DFT results

Q: What does ωB97X-D3(BJ) give for the gas-phase TS for protolytic formation of Ga(C2H5)2(HCOO) from Ga(C2H5)3 and HCOOH with release of C2H6 (singlet path)?
A: The Ga-C distance (breaking bond) is 2.16 Å, the Ga-C Mayer bond order (breaking bond) is 0.60, the H-O distance (breaking bond) is 1.19 Å, the H-O Mayer bond order (breaking bond) is 0.51, the Ga-O distance (forming bond) is 2.03 Å and the Ga-O Mayer bond order (forming bond) is 0.48.